DFT results

Q: What does GGA-PBEsol give for W randomly substituted for Ni in cubic NiSi2 [Fm-3m] (2.9 per 100 lattice sites, or 9% of the Ni sites)?
A: The atomic RMSD from ideal lattice sites is 0.13 Å and the ε_max, largest principal strain against the volume-matched perfect crystal, in any cell, ±2 pp is 1.0 %.

Q: What does GGA-PBEsol give for the band of the bend of OH bonded to Si (the higher in wavenumber of 2 such; one mode per cell) at the reacting site before the step O-H* + SiMe3Cl → O-SiMe3* + HCl on amorphous SiO2 with 4.1 OH per nm² (1.5 nm² cell) (remark: not checked against measurements; one small patch, and a learned potential made the glass; rough, from few k-points)?
A: The IR intensity per cell summed over both in-plane directions is 180 km/mol.

Q: What does r²SCAN give for Zn incorporated on the In sublattice next to Zr incorporated on the In sublattice in c-In2O3 (charge 0, on the In site with 6 O at 2.18 Å and the In site with 6 O at 2.13 to 2.23 Å) (remark: such values missed their lab check)?
A: The oxygen 1s initial-state core-level shift (CLS) in binding energy with respect to the pristine crystal, for the one atom with the lower value among 2 inequivalent types 1.4 Å from the center of the defect is -0.21 eV, the initial-state O 1s core-level binding energy shift relative to the pristine crystal for an atom 1.4 Å from the defect center (higher value of 2 inequivalent site types at that distance) is -0.10 eV, the initial-state O 1s BE shift vs. pristine bulk (one atom, 2.5 Å from defect center) is -0.23 eV, the oxygen 1s initial-state core-level shift (CLS) in binding energy with respect to the pristine crystal, for the one atom with the lower value among 2 inequivalent types 2.8 Å from the center of the defect is -0.26 eV, the initial-state O 1s core-level binding energy shift relative to the pristine crystal for an atom 2.8 Å from the defect center (higher value of 2 inequivalent site types at that distance) is 0.09 eV and the initial-state O 1s BE shift vs. pristine bulk (one atom, 2.9 Å from defect center) is 0.02 eV.

Q: What does r²SCAN give for rhodium vacancy diffusion along the Σ3(112)[1-10] STGB in CsCl-structured RhAl (remark: not checked against measurements)?
A: The point-defect segregation energy from bulk RhAl (negative if exothermic) is -0.08 eV.

Task: estimate the optB88-vdW//rev-vdW-DF2 result for H adatom on Al/Ir-terminated IrAl(110) pre-dosed with Al at 15.6 nm⁻² (1.02 nm² cell) (remark: the same calculation in rev-vdW-DF2 missed its lab check on clean surfaces).
Answer: formation energy w.r.t. H2 gas -0.19 eV and shift in adsorption energy vs. the clean surface (positive if weaker) 0.39 eV

Task: estimate the LAK on r²SCAN geometries result for an O atom (bonded to 2 In and 1 Ga; to 3 In and 1 Ga without the defect; 1.77 Å from the defect) at an O vacancy (charge +2; the missing O was bonded to 2 In and 1 Ga; nearest metals Ga at 2.0 Å, In at 2.5 Å, In at 3.0 Å, In at 3.2 Å and Ga at 3.4 Å) in amorphous indium-gallium oxide (3:1 In:Ga) (remark: such values missed their lab check; a learned potential made the glass; includes a lasting rearrangement of the glass).
Answer: C_Q (e²qQ/h) of ¹⁷O 4.02 MHz

Task: estimate the HSE06 (relaxed in HSE06) + transition-state theory with r²SCAN prefactors result for one H sitting in an O vacancy of amorphous In-Nb oxide having In:Nb = 5:1 (mean over sites) (remark: a learned potential made the glass; not checked against measurements).
Answer: log₁₀ Γ (Γ in s⁻¹), minimum-barrier hop from metal-bonded H to hydroxyl, charge +1, T = 100 °C -2.9, log₁₀ Γ (Γ in s⁻¹), minimum-barrier hop from metal-bonded H to hydroxyl, charge +1, T = 250 °C 1.7 and log₁₀ Γ (Γ in s⁻¹), minimum-barrier hop from metal-bonded H to hydroxyl, charge +1, T = 400 °C 4.4

Q: What does r²SCAN+rVV10 give for a shorted capacitor of polar (Pca21) Hf0.5Zr0.5O2 (001) between Hf(0001) electrodes (8 cation planes thick, ordered alloy, hcp Hf strained to fit the film, abrupt single-domain model, polarization counted from cubic fluorite, polarized from bottom to top, with one O moved from the film's outermost layer into the electrode at the top interface, one per 79 Å², neutral cell, planes counted from the interface that the polarization points away from) (remark: not checked against measurements; the electrode is strained by up to 5.1%)?
A: The local cation–anion polar displacement normal to the interface at cation plane 2 is 0.29 Å, the local cation–anion polar displacement normal to the interface at cation plane 3 is 0.30 Å, the local cation–anion polar displacement normal to the interface at cation plane 4 is 0.30 Å, the local cation–anion polar displacement normal to the interface at cation plane 5 is 0.31 Å, the local cation–anion polar displacement normal to the interface at cation plane 6 is 0.31 Å and the local cation–anion polar displacement normal to the interface at cation plane 7 is 0.31 Å.

Q: What does r²SCAN molecular dynamics give for one impact of a neutral 50 eV Ar atom on fluorinated m-HfO2(-111) holding 18.3 F/nm², after 4.6/nm² exchanges of O for 2 F (incident along the normal, aimed at a point 0.1 Å from the highest Hf atom, on a line that passes 1.35 Å from F 1.2 Å above the top and 1.67 Å from F 1.0 Å above the top, slab at 0 K, depths below the host's highest atom, negative above it) (remark: one trajectory, not a mean)?
A: The increase in potential energy at t = 0.8 fs is -0.03 eV, the increase in potential energy at t = 5 fs is 0.03 eV, the increase in potential energy at t = 9.2 fs is 0.71 eV, the increase in potential energy at t = 13.5 fs is 4.50 eV, the increase in potential energy at t = 18.1 fs is 13.86 eV and the increase in potential energy at t = 23.7 fs is 34.00 eV.

Task: estimate the r²SCAN result for an O atom (bonded to 3 Ga at 1.85 to 1.98 Å) in amorphous Ga-Zn oxide (Ga:Zn = 1:1) (defect-free, quenched sample 5) (remark: such values missed their lab check; a learned potential made the glass).
Answer: C_Q (e²qQ/h) of ¹⁷O 5.32 MHz and asymmetry parameter η of the electric field gradient tensor 0.31

Q: What does ωB97M-V/SMD//B3LYP-D4 give for the second transition state in the aqueous cleavage of the Si-H bond of Si(CH3)3-H (a cluster model of hydrogen-rich SiC or SiCO) by OH⁻ (3 further explicit waters, etchant at 1 mol/L, associative path; at this point: Si-H breaks)?
A: The Wiberg index of the scissile Si–H bond to the leaving group is 0.21, the IAO charge on the central Si atom is 1.47 e and the IAO partial charge of the leaving hydrogen atom is -0.47 e.

Task: estimate the r²SCAN + T-matrix and Boltzmann transport result for Ni incorporated on the Ga sublattice in corundum-type Ga2O3 (charge -1, 2 unpaired electrons, no free-carrier scattering, 1e20 defects/cm³, averaged over directions) (remark: this method missed its lab check on dopants that give free carriers; leaves out scattering by the defect's spin or reorientation).
Answer: κ_L (300 K, defect mass perturbation only) 16.3 W/m·K

Task: estimate the HSE06 + one-dimensional multiphonon theory result for Pt incorporated on the Al sublattice in sapphire (Al2O3) (net spin 1 μB at charge 0 and 2 μB at charge -1) (remark: other routes probably dominate; depends on where the coupling is taken; such values missed their lab check badly, and real capture can be far faster).
Answer: direct MPE electron capture cross section at 300 K (initial charge 0) 2.6e-20 cm², direct MPE electron capture cross section at 150 K (initial charge 0) 1.4e-20 cm², direct MPE electron capture cross section at 450 K (initial charge 0) 6.6e-20 cm², direct multiphonon rate coefficient for electron capture at T = 300 K into the defect with initial charge q = 0 4.9e-13 cm³/s and E_a of the electron capture cross section around 300 K, defect initially in charge state 0 0.05 eV

Task: estimate the ωB97M-V/SMD//B3LYP-D4 result for aqueous-phase Sc–O bond scission by HF + H3O⁺ in the Sc2O3 model cluster Sc(OH)F(H2O)-OSc(OH)2(H2O) (3 further explicit waters, etchant at 1 mol/L, its parts already together, a path on which the metal first binds the new group) (remark: this method missed its lab check; the change with temperature is unreliable; another path, with a much lower barrier, may be taken instead; the metal has fewer neighbors than in many solids, so may react far more easily than its film; the metal may hold too few waters; ωB97M-V's barriers on metals are below measured ones; forms with a further bridge, which can be much lower, were left out).
Answer: activation free energy at 80 °C (largest rise from the reactants or any earlier minimum) 43.4 kJ mol⁻¹ and log10(k_Eyring/s⁻¹) per bond at 80 °C with 1 mol/L pre-associated etchant 6.4

Task: estimate the r²SCAN result for Zr migration by the vacancy mechanism in V2AlC [P63/mmc] (on Al's site, paired with a vacancy of Al) (remark: not checked against measurements).
Answer: solute–vacancy binding energy (positive = attractive) 0.03 eV

Task: estimate the RPBE result for a Pd monomer on Cu(110) (remark: the same calculation in r2SCAN+rVV10 missed its lab check on barriers).
Answer: surface migration energy by the hopping mechanism, easiest direction 0.334 eV, adatom migration barrier for hopping in the second most favourable direction 1.334 eV and exchange diffusion barrier with a surface atom 0.360 eV